Calculated properties

Formula & Space group & Functional & Theoretical minimum direct energy gap [eV] \\
\hline
Nb$_{2}$Os$_{3}$Sn$_{2}$ & #160 & GW (G0W0 from HSE06) & 1.005 \\
Ba$_{4}$Si$_{2}$SeS$_{7}$ & #1 & DFT-LDA & 2.742 \\